Simulation summary

| compound | symmetry | case | method | isomer shift against InSb (Sb) [mm/s] | quadrupole coupling (Sb) [mm/s] | field gradient Vzz (Sb) [×10²¹ V/m²] | field gradient's asymmetry (Sb) |
|---|---|---|---|---|---|---|---|
| Ta4C2SbAs | P-6m2 | 121Sb Mössbauer spectrum | r²SCAN | 1.08 | 4.83 | -11.0 | 0.00 |
| β-antimony tribromide | - | Mössbauer hyperfine parameters of 121Sb | r²SCAN+rVV10 | -6.02 | 8.98 | -20.5 | 0.21 |
| Ag6SbF12 | R-3, no. 148 | Mössbauer hyperfine parameters of 121Sb | r²SCAN | 9.42 | -0.13 | 0.30 | 0.00 |
| Pd5PtSb2 | Pbam, no. 55 | Mössbauer hyperfine parameters of 121Sb | r²SCAN | 0.70 | -0.35 | 0.79 | 0.18 |
| Ba4GeSb4 | P42/nmc, no. 137 | Mössbauer hyperfine parameters of 121Sb | r²SCAN+rVV10 | 0.54 | -18.02 | 41.1 | 0.23 |
| Zr10Al3Sb3 | P-62m, no. 189 | Mössbauer hyperfine parameters of 121Sb | r²SCAN | 2.17 | -4.60 | 10.5 | 0.93 |
| LaRhSbO | P4/nmm | 121Sb Mössbauer spectrum | r²SCAN | 1.13 | 2.88 | -6.56 | 0.00 |
| RbGe2SbCl8 | P-1 | 121Sb Mössbauer spectrum | r²SCAN+rVV10 | -10.41 | 5.02 | -11.5 | 0.33 |